Calculated properties

Task: estimate the r2SCAN result for S substituting for Ni at the coincidence interface of Si-terminated NiSi2(111) with Ta-terminated WC-type TaN(0001) (most stable site, one solute atom per 0.88 nm², matched at 7:12 surface cells, rotated by 10.9°, TaN strained by -1% and -1%) (remark: an idealized interface, with no sites tried inside the TaN).
Answer: shortest S-Ta distance from the solute 2.38 Å, shortest S-Si distance from the solute 2.40 Å, shortest S-N distance from the solute 3.13 Å, shortest S-Ni distance from the solute 3.13 Å, Bader partial charge of the S impurity atom -1.20 e and S solute Voronoi volume 15.1 Å^3